Simulation summary

## zinc-blende ZnS, substitutional sodium impurity at the zinc site, charge -1, atom: Zn with 4 S at 2.28 to 2.35 Å, 3.8 Å from the defect
HSE06 ΔSCF on r2SCAN geometries results
remark: such values missed their lab check, which had only other elements
binding-energy shift of the Zn 2p photoemission peak from its position in the defect-free material: -0.46 eV